Calculated properties

Q: What does r2SCAN give for AlMo4Nb5 (P4/mmm, No. 123)?
A: The states at the Fermi level per eV per atom of its element (Nb 4d) is 0.38, the states at the Fermi level per eV per atom of its element (Mo 4d) is 0.49 and the states at the Fermi level per eV per atom of its element (Al 3p) is 0.15.

Q: What does r2SCAN give for AuIr2Mg3La3 (P-62m, No. 189)?
A: The resistivity times mean free path along worst axis is 28.8 ×10⁻¹⁶ Ω m².